Simulation summary

1. BaAs$_{2}$P [C2/m, #12]: r²SCAN formation energy from the elements -0.8 eV/atom
2. ScZnGaAl [Pmmm, #47]: GGA-PBEsol formation energy from the elements -0.5 eV/atom